First-principles data

The S_Ge–Ga_Ge center in Ge (at the measured lattice, charge 0, spin 1/2, about C3v symmetry, nucleus: Ge with 4 Ge at 2.45 to 2.46 Å, 9.78 Å from the atom with the most spin, mean of 3 alike) was studied in r²SCAN on HSE06 geometries (remark: the cell is far too small for this state; sensitive to the k-mesh; rough, as it's sensitive to the k-mesh; the isotropic part lacks core polarization), where its a_iso(⁷³Ge) equals -7.34 MHz and its anisotropic ⁷³Ge hyperfine coupling constant b (A∥ = a + 2b) equals -0.13 MHz.